| Formula | Space group | Functional | DOS at the Fermi level [per eV per atom] |
|---|---|---|---|
| In5PdS8 | F-43m | DFT-r2SCAN | 0.34 |
| Ag2EuKTe4 | P4mm | r2SCAN+rVV10 | 0.58 |
| InNi4Ca2Si3 | P-4m2 | DFT-r2SCAN | 0.58 |
| SnTe2Se | Cmcm | r2SCAN+rVV10 | 0.36 |
| Zn4Ag3Mg2 | C2/m | DFT-r2SCAN | 0.26 |
| PtIr2Ni | P4mm | DFT-r2SCAN | 0.93 |
| Y3AgAu2Zn2In | Amm2 | DFT-r2SCAN | 0.62 |
| Au3CuY2Ge4 | P-4m2 | DFT-r2SCAN | 0.31 |
| Bi3Ir2Mg8 | Cmmm | DFT-r2SCAN | 0.34 |
| Sr2RuTaO6 | Fm-3m | DFT-r2SCAN | 0.32 |
| Co2TeSeBr2 | Pmm2 | r2SCAN+rVV10 | 0.16 |
| Pd8Mn2Sb | C2/m | DFT-r2SCAN | 0.35 |
| CrMn2Si | Fm-3m | DFT-r2SCAN | 0.94 |
| Zn2Mg10Ba | Fmmm | DFT-r2SCAN | 0.39 |
| LiNi6Si6 | P6/mmm | DFT-r2SCAN | 0.22 |
| CrMoWTi | F-43m | DFT-r2SCAN | 0.79 |